First-principles data

Cu3 Fe1 Ga1 O9 Rh3 (P3m1) by r²SCAN+U+rVV10 -> E 137 GPa
pyrochlore Lu₂V₂O₇ by r²SCAN+U -> E 263 GPa
Ga2 Pd3 Pt1 Sc2 (Pn3̄m) by r²SCAN -> E 79 GPa
CoFe2In3AlO10 (R3m) by r²SCAN+U -> E 187 GPa